{"formula": "Li4Ba3Bi4", "sg": "C2/m", "case": "neutral Li interstitial, 33-atom cell", "xc": "DFT (r2SCAN)", "DOS near EF (about ±0.4 eV) [states/eV per atom]": 0.101}
{"formula": "UPTe", "sg": "I4/mmm", "case": "As_P defect, 1 out of 10", "xc": "DFT-PBEsol", "DOS near EF (about ±0.4 eV) [states/eV per atom]": 2.021, "spin polarization near the Fermi level [%]": 64.29, "total spin moment per cell [Bohr magnetons]": 15.28, "maximum spin magnetic moment on a single atom [Bohr magnetons]": 1.399}
{"formula": "Ti2RuPt5", "sg": "Pbam", "xc": "optB88-vdW", "DOS near EF (about ±0.4 eV) [states/eV per atom]": 0.539}
{"formula": "ZrTi2C3", "sg": "I4/mmm", "case": "B_C defect (next to 2 Ti and 4 Zr), 1 out of 15", "xc": "r2SCAN+SOC", "DOS near EF (about ±0.4 eV) [states/eV per atom]": 0.157}
{"formula": "ordered Y4Te0.5Se0.5S4", "sg": "P-1", "xc": "DFT (r2SCAN)", "DOS near EF (about ±0.4 eV) [states/eV per atom]": 0.358, "excess enthalpy over a mechanical mixture of C2/m Y4SeS4 and C2/m Y4TeS4 [meV atom⁻¹]": 4.264}
{"formula": "Ta5Mo3", "sg": "Pmm2", "xc": "DFT-PBEsol", "DOS near EF (about ±0.4 eV) [states/eV per atom]": 0.865}
{"formula": "kotulskite (PdTe)", "sg": "P6_3/mmc", "xc": "DFT (r2SCAN)", "remark": "doubtful", "DOS near EF (about ±0.4 eV) [states/eV per atom]": 0.433}
{"formula": "Ta4Al2CN", "sg": "P-3m1", "case": "P_N defect, 1 out of 4", "xc": "DFT-PBEsol", "DOS near EF (about ±0.4 eV) [states/eV per atom]": 0.336}
{"formula": "CeNiGa", "sg": "P-62m", "xc": "DFT-PBEsol", "DOS near EF (about ±0.4 eV) [states/eV per atom]": 1.980}
{"formula": "NbMoS2Se2", "sg": "P-1", "case": "neutral Mo-on-Se antisite (next to 2 Mo and 1 Nb), 24-atom cell", "xc": "DFT (r2SCAN)", "DOS near EF (about ±0.4 eV) [states/eV per atom]": 0.380}
{"formula": "ZrNb5N6", "sg": "P-6m2", "case": "neutral N vacancy (site 3 of 3), 48-atom cell", "xc": "r2SCAN+SOC", "DOS near EF (about ±0.4 eV) [states/eV per atom]": 0.300}
{"formula": "Mg14YSn", "sg": "P-6m2", "case": "Vac_Mg⁰ defect (next to 10 Mg and 2 Sn), periodic cell with 32 atoms", "xc": "DFT-PBEsol", "DOS near EF (about ±0.4 eV) [states/eV per atom]": 0.531}
{"formula": "Fe5Pt4Ni", "sg": "Pmmm", "xc": "DFT-PBEsol", "DOS near EF (about ±0.4 eV) [states/eV per atom]": 0.798, "spin polarization near the Fermi level [%]": -30.28, "maximum spin magnetic moment on a single atom [Bohr magnetons]": 2.878}
{"formula": "TiCo2NiSi5", "sg": "P3m1", "case": "Mn substituting for Ti, 1 in 4", "xc": "hybrid DFT (HSE06)", "DOS near EF (about ±0.4 eV) [states/eV per atom]": 0.275, "spin polarization near the Fermi level [%]": 2.40, "total spin moment per cell [Bohr magnetons]": 2.207, "maximum spin magnetic moment on a single atom [Bohr magnetons]": 3.539}
{"formula": "face-centered cubic Rh", "xc": "BEEF-vdW", "DOS near EF (about ±0.4 eV) [states/eV per atom]": 1.577}
{"formula": "Pt3Ni", "sg": "P-6m2", "case": "Vac_Pt⁰ defect (next to 3 Ni and 9 Pt), periodic cell with 36 atoms", "xc": "r2SCAN+rVV10", "remark": "doubtful: the cells may be in different spin or electronic states, so their differences needn't come from the stated change", "DOS near EF (about ±0.4 eV) [states/eV per atom]": 0.979, "spin polarization near the Fermi level [%]": -25.26, "total spin moment per cell [Bohr magnetons]": 16.03, "maximum spin magnetic moment on a single atom [Bohr magnetons]": 1.205}